Q: What does DFT-LDA give for an ordered Si$_{0.5}$Ge$_{0.5}$(001) slab (space group C2/c) (13.9 Å film, hydrogen-capped)?
A: The computed lowest direct bandgap is 0.954 eV.

Task: estimate the r2SCAN+D3(BJ)-ATM result for the point defect Au$_\text{Hg}$ in Hg$_{3}$Cd$_{3}$S$_{3}$Te$_{2}$Se (space group P31m) (1 in 9).
Answer: computed highest occupied to lowest unoccupied eigenvalue gap 0.000 eV

Task: estimate the PBE+D2 result for Li$_{2}$H$_{4}$O$_{2}$BrCl (space group P2$_{1}$/m) (remark: doubtful: it includes the strain energy of another functional's geometry).
Answer: LiH$_{2}$OCl–LiH$_{2}$OBr mixing energy (Cmcm endmembers as reference) 4.487 meV per atom

Task: estimate the GGA-PBEsol result for PbTbLi (space group F-43m).
Answer: net magnetic moment μ 2.0 Bohr magnetons per atom

Q: What does r²SCAN give for Nb$_{2}$CP MAX phase?
A: The mean density of states in a window of roughly ±0.4 eV centred on E$_{F}$ is 0.329 states/eV per atom.

Task: estimate the GLLB-SC result for a Si$_{2}$GeN$_{4}$(010) slab (space group P2$_{1}$/m) (7.4 Å film).
Answer: computed lowest direct bandgap 2.611 eV

Task: estimate the GGA-PBEsol result for the (001) surface of GaBi (space group P4/nmm) (9.4 Å film).
Answer: electron work function 4.4 eV

Q: What does r²SCAN give for a wurtzite silicon carbide(11-20) slab (7.7 Å film, hydrogen-capped)?
A: The EA is 1.9 eV.